formula & case & theory & remark & result \\
\hline
monoclinic-phase HfO2(-111) without adsorbates & recoil ejection of Hf from the surface, kick along the outward normal to the Hf atom, which has 6 Hf-O bonds to the surface and lies 0.91 Å below the highest atom, 1.31 nm² cell at 0 K, one trajectory after a recoil of 17.38 eV, the departing fragment being the kicked atoms with any ligands that hung on them, less any that have broken away & r2SCAN molecular dynamics & - & normal-component kinetic energy of the leaving fragment at 143.48 fs 1.46 eV; normal-component kinetic energy of the leaving fragment at 187.42 fs 0.79 eV; normal-component kinetic energy of the leaving fragment at 246.3 fs 0.54 eV \\
initially bare W(110), then modified (added H: 10.6 per nm²) & recoil ejection of WH from the surface, kick along the outward normal to the group WH as a whole with ligands that it shared with its neighbours, which has 10 W-W, 2 W-H and 2 H-W bonds to the surface and whose W lies 1.06 Å below the highest atom, 0.85 nm² cell at 0 K, one trajectory after a recoil of 11.46 eV, the departing fragment being the kicked atoms with any ligands that hung on them, less any that have broken away & r2SCAN molecular dynamics & - & normal-component kinetic energy of the leaving fragment at 170.28 fs 1.10 eV; normal-component kinetic energy of the leaving fragment at 222.61 fs 0.68 eV; normal-component kinetic energy of the leaving fragment at 281.18 fs 0.56 eV \\
(111) face of silicon with every top atom singly terminated by hydrogen and a subsequent HCl loading of 2.6 nm⁻² & recoil ejection of Cl from the surface, kick along the outward normal to the Cl atom, which has 1 Cl-Si bond to the surface and is outermost, 1.15 nm² cell at 0 K, one trajectory after a recoil of 3.997 eV, the departing fragment being the kicked atoms with any ligands that hung on them, less any that have broken away & r2SCAN molecular dynamics & - & normal-component kinetic energy of the leaving fragment at 12.9 fs 3.43 eV; normal-component kinetic energy of the leaving fragment at 23.67 fs 2.55 eV; normal-component kinetic energy of the leaving fragment at 39.07 fs 1.37 eV; normal-component kinetic energy of the leaving fragment at 65.47 fs 0.32 eV; normal-component kinetic energy of the leaving fragment at 98.47 fs 0.29 eV; normal-component kinetic energy of the leaving fragment at 212.87 fs 0.15 eV \\
α-quartz SiO2(0001) with 9.7 geminal silanols per nm², then modified (OH replaced by Cl: 6.3 per nm²) & recoil ejection of SiCl2 from the surface, kick along the outward normal to the group SiCl2 as a whole, which has 2 Si-O bonds to the surface and whose Si lies 3.86 Å below the highest atom, 1.44 nm² cell at 0 K, one trajectory after a recoil of 27.9 eV, the departing fragment being the kicked atoms with any ligands that hung on them, less any that have broken away & r2SCAN molecular dynamics & - & normal-component kinetic energy of the leaving fragment at 7.34 fs 25.18 eV; normal-component kinetic energy of the leaving fragment at 14.81 fs 20.86 eV; normal-component kinetic energy of the leaving fragment at 22.57 fs 16.80 eV; normal-component kinetic energy of the leaving fragment at 32.3 fs 12.51 eV; normal-component kinetic energy of the leaving fragment at 44.27 fs 9.46 eV; normal-component kinetic energy of the leaving fragment at 54.77 fs 9.38 eV \\
Mo(110), with half a layer of O in threefold hollows (2×1), then modified (added F: 7.2 per nm²) & recoil ejection of MoO from the surface, kick along the outward normal to the group MoO as a whole with ligands that it shared with its neighbours, which has 10 Mo-Mo, 1 Mo-F, 1 Mo-O and 2 O-Mo bonds to the surface and whose Mo lies 1.42 Å below the highest atom, 1.12 nm² cell at 0 K, one trajectory after a recoil of 15.35 eV, the departing fragment being the kicked atoms with any ligands that hung on them, less any that have broken away & r2SCAN molecular dynamics & - & normal-component kinetic energy of the leaving fragment at 10.19 fs 12.32 eV; normal-component kinetic energy of the leaving fragment at 22 fs 8.84 eV; normal-component kinetic energy of the leaving fragment at 36.86 fs 7.81 eV; normal-component kinetic energy of the leaving fragment at 50.81 fs 6.56 eV; normal-component kinetic energy of the leaving fragment at 65.5 fs 4.99 eV; normal-component kinetic energy of the leaving fragment at 84.01 fs 3.63 eV \\
pristine Cu(111) after an uptake of 27.3 H atoms nm⁻² & recoil ejection of Cu from the surface, kick along the outward normal to the Cu atom, which has 9 Cu-Cu and 4 Cu-H bonds to the surface and lies 0.98 Å below the highest atom, 0.66 nm² cell at 0 K, one trajectory after a recoil of 6.027 eV, the departing fragment being the kicked atoms with any ligands that hung on them, less any that have broken away & r2SCAN molecular dynamics & may be off, as the trajectory didn't conserve energy well & normal-component kinetic energy of the leaving fragment at 13.58 fs 5.83 eV; normal-component kinetic energy of the leaving fragment at 24.33 fs 5.66 eV; normal-component kinetic energy of the leaving fragment at 37.48 fs 5.00 eV; normal-component kinetic energy of the leaving fragment at 50.68 fs 4.03 eV; normal-component kinetic energy of the leaving fragment at 66.08 fs 3.01 eV; normal-component kinetic energy of the leaving fragment at 83.69 fs 2.16 eV \\
clean TiN(100) after replacing N with 3 Cl at 1.4 nm⁻² & recoil ejection of TiCl from the surface, kick along the outward normal to the group TiCl as a whole with ligands that it shared with its neighbours, which has 4 Ti-N and 3 Cl-Ti bonds to the surface and whose Ti lies 2.53 Å below the highest atom, 0.71 nm² cell at 0 K, one trajectory after a recoil of 9.946 eV, the departing fragment being the kicked atoms with any ligands that hung on them, less any that have broken away & r2SCAN molecular dynamics & - & normal-component kinetic energy of the leaving fragment at 100.04 fs 3.28 eV; normal-component kinetic energy of the leaving fragment at 118.9 fs 3.44 eV; normal-component kinetic energy of the leaving fragment at 135.15 fs 3.34 eV; normal-component kinetic energy of the leaving fragment at 154.79 fs 2.37 eV; normal-component kinetic energy of the leaving fragment at 180.05 fs 1.03 eV \\
pristine Al(111) after an uptake of 4.8 Cl atoms nm⁻² & recoil ejection of AlCl from the surface, kick along the outward normal to the group fragment of 1 Al and 1 Cl as a whole, which has 3 Al-Cl bonds to the surface and whose Al lies 2.08 Å below the highest atom, 0.83 nm² cell at 0 K, one trajectory after a recoil of 6.75 eV, the departing fragment being the kicked atoms with any ligands that hung on them, less any that have broken away & r2SCAN molecular dynamics & - & normal-component kinetic energy of the leaving fragment at 12.98 fs 5.45 eV; normal-component kinetic energy of the leaving fragment at 25.93 fs 3.27 eV; normal-component kinetic energy of the leaving fragment at 45.68 fs 0.97 eV; normal-component kinetic energy of the leaving fragment at 207.19 fs 2.39 eV; normal-component kinetic energy of the leaving fragment at 225.35 fs 1.36 eV; normal-component kinetic energy of the leaving fragment at 275.06 fs 0.28 eV \\